{"formula": "Fe", "sg": "Im-3m", "case": "in shear on (110) along [001], other stresses relaxed", "xc": "PBEsol", "remark": "past the first instability in PBEsol", "shortest Fe-Fe distance (among the unstrained crystal's neighbours, at the highest stress) [Å]": 2.3, "longest Fe-Fe distance (among the unstrained crystal's neighbours, at the highest stress) [Å]": 3.00}